First-principles data

Mo$_{3}$S$_{8}$W (space group No. 187), +1.5% uniaxial strain along [11-20] / GFN1-xTB (tight binding) (remark: doubtful: it relaxed to a cell whose proportions differ from the given one's by over 8%) / m$_{h}$* (harmonic average over directions) 0.845 m_0 / energy difference ΔE with respect to the unstrained lattice 1.780 meV atom⁻¹ / uniaxial stress (tension positive) 2.142 GPa
HfSi$_{4}$Ti$_{3}$ (space group No. 6), Pm order with 40% unlike pairs / PET-OMat-S (machine-learned potential) / configurational energy relative to the ordered Pm structure containing 30% unlike pairs 3.337 meV atom⁻¹
Br$_{6}$K$_{2}$Se (space group No. 225) / DFT-LDA / electron band mass 0.26 m_0
HfO$_{4}$Zr (space group No. 164), +4.5% shear strain between [1-100] and [11-20] / HSE06@PBE / theoretical band gap 6.00 eV